Simulation summary

Task: estimate the r²SCAN result for nickel monoaluminide (NiAl) (Pm-3m) ((112)[11-1] shear loading, all other σ_ij = 0).
Answer: true shear stress (at 1.4% shear strain) 0.81 GPa, true shear stress (at 3.5% shear strain) 2.16 GPa, true shear stress (at 7% shear strain) 4.64 GPa and true shear stress (at 10.5% shear strain) 7.35 GPa

Q: What does PBEsol give for an ordered substitutional alloy with C occupying 1/8 of the Al sites in aluminum nitride (AlN) (P6_3mc) (wurtzite structure, neutral Al7CN8 supercell, space group Cm, sheared on (10-10) along [-12-10], all other stress components relaxed) (remark: the cell distorts with no load, and only one orientation of that was followed)?
A: The true shear stress (at 19.2% shear strain) is 11.6 GPa and the true shear stress (at 21% shear strain) is 10.2 GPa.

Task: estimate the RPBE result for lithium fluoride (LiF) (Fm-3m) ((111)[11-2] shear loading, all other σ_ij = 0).
Answer: true shear stress (at 1.4% shear strain) 0.41 GPa, true shear stress (at 3.5% shear strain) 1.05 GPa, true shear stress (at 7% shear strain) 2.12 GPa, true shear stress (at 10.5% shear strain) 3.14 GPa, true shear stress (at 14% shear strain) 4.07 GPa and true shear stress (at 17.5% shear strain) 4.86 GPa

Task: estimate the RPBE result for silicon (Si) (P6_3/mmc) (hexagonal-diamond structure, in shear on (0001) along [1-100], other stresses relaxed).
Answer: true shear stress (at 1.4% shear strain) 0.69 GPa, true shear stress (at 3.5% shear strain) 1.73 GPa, true shear stress (at 7% shear strain) 3.42 GPa, true shear stress (at 10.5% shear strain) 5.04 GPa, true shear stress (at 14% shear strain) 6.51 GPa and true shear stress (at 17.5% shear strain) 7.67 GPa